formula & symmetry & system & method & result \\
\hline
rhombohedral PbIn₆Hf(BO₃)₈ & R3̄ & neutral vacancy on the O sublattice, oxygen chemical potential at its upper limit & r2SCAN & E_f 5.07 eV \\
tetragonal NaLiSrGeO₄ & I4̄ & - & HSE06 & calculated minimum vertical gap between the valence and conduction bands 5.65 eV; calculated density 4.17 g/cm³; energy relative to the most stable decomposition products 13 meV atom⁻¹ \\
monoclinic CoTi₂Te₄ & P2/c & - & r2SCAN & K_0 52 GPa \\
(101̄1) D019 MgCd₃ surface & - & - & r²SCAN+rVV10 & vacuum work function 4.12 eV \\